When cubic Zn3CdTe4 [P-43m, no. 215] is calculated with Stillinger-Weber (force field), the energy of mixing from CdTe and ZnTe in the F-43m structure is 6.916 meV/atom.